{"formula": "tetragonal Mg2ScPt3", "sg": "P4/mmm", "xc": "MACE-MPA-0 (machine-learned potential)", "remark": "without LO-TO splitting", "highest zone-center phonon [cm-1]": 328}
{"formula": "NaZnAsO4", "sg": "I-4", "case": "-2% uniaxial strain along [100]", "xc": "DFT (PBEsol)", "remark": "without LO-TO splitting", "highest zone-center phonon [cm-1]": 811}
{"formula": "rhombohedral HgGa4Sb4S", "sg": "R3m", "xc": "r2SCAN meta-GGA", "remark": "without LO-TO splitting", "highest zone-center phonon [cm-1]": 337}
{"formula": "orthorhombic WAlO4", "sg": "Cmmm", "case": "under uniaxial strain of -3% in the [001] direction", "xc": "HSE06 hybrid DFT", "remark": "without LO-TO splitting", "highest zone-center phonon [cm-1]": 912}
{"formula": "defect chalcopyrite cadmium aluminum selenide", "case": "using the MgAl2Se4 cell parameters", "xc": "HSE06 hybrid DFT", "remark": "without LO-TO splitting", "highest zone-center phonon [cm-1]": 381}
{"formula": "orthorhombic Ba4SbCl5", "sg": "Immm", "xc": "r2SCAN+D3(BJ)-ATM", "remark": "without LO-TO splitting", "highest zone-center phonon [cm-1]": 184}
{"formula": "triclinic Cs2Hg3Hf2S8", "sg": "P-1", "xc": "r2SCAN meta-GGA", "remark": "without LO-TO splitting", "highest zone-center phonon [cm-1]": 377}
{"formula": "rhombohedral Cu2GeCl6", "sg": "R-3", "case": "using the Cu2SnCl6 cell parameters", "xc": "DFT-LDA", "remark": "without LO-TO splitting", "highest zone-center phonon [cm-1]": 281}
{"formula": "tetragonal La2Zn2PSbO2", "sg": "P4mm", "case": "under uniaxial strain of -1.5% in the [100] direction", "xc": "GAM", "remark": "without LO-TO splitting", "highest zone-center phonon [cm-1]": 396}
{"formula": "hexagonal Sc3CuAl3Ge2", "sg": "P-62m", "xc": "PET-OMAD-S (machine-learned potential)", "remark": "without LO-TO splitting", "highest zone-center phonon [cm-1]": 349}
{"formula": "cubic ZrNiCuAl", "sg": "F-43m", "case": "biaxially strained by +0.75% in the (001) plane", "xc": "r2SCAN meta-GGA", "remark": "without LO-TO splitting", "highest zone-center phonon [cm-1]": 287}
{"formula": "tetragonal AgIn3As2Se2", "sg": "P-4m2", "xc": "PET-OMAD-S (machine-learned potential)", "remark": "without LO-TO splitting", "highest zone-center phonon [cm-1]": 219}
{"formula": "orthorhombic AuInSSe", "sg": "I2_12_12_1", "xc": "r2SCAN meta-GGA", "remark": "doubtful: this method may have relaxed the cell to another structure than the given one; without LO-TO splitting", "highest zone-center phonon [cm-1]": 333}
{"formula": "orthorhombic Si2Ge3C", "sg": "Imm2", "case": "at p = 5 GPa", "xc": "HSE06 hybrid DFT", "remark": "without LO-TO splitting", "highest zone-center phonon [cm-1]": 701}
{"formula": "triclinic Sr2LaRuO6", "sg": "P-1", "xc": "SevenNet-l3i5+D3(BJ) (machine-learned potential)", "remark": "not the ground state; without LO-TO splitting", "highest zone-center phonon [cm-1]": 692}
{"formula": "rhombohedral Ga5N3As2", "sg": "R3m", "case": "biaxially strained by +1% in the (10-10) plane", "xc": "DFT (PBEsol)", "remark": "without LO-TO splitting", "highest zone-center phonon [cm-1]": 615}